First-principles data

| formula | space group | theory | orbital moments (spins along c, Co) [μB] | orbital moments (spins along [110], Co) [μB] |
|---|---|---|---|---|
| BaCoRhP2 | I-4m2 | r²SCAN + SOC | 0.028 | 0.040 |